{"formula": "amorphous InGaZnO4", "case": "Zn atom (bonded to 4 O; 3.94 Å from the defect) at an O vacancy (charge 0; the missing O was bonded to 2 In, 1 Ga and 1 Zn; nearest metals In at 2.1 Å, Zn at 2.2 Å, In at 2.3 Å, Ga at 2.4 Å and Zn at 3.3 Å)", "xc": "LAK on r²SCAN geometries", "remark": "such values missed their lab check; a learned potential made the glass", "nuclear quadrupole coupling constant C_Q of ⁶⁷Zn [MHz]": 31.9}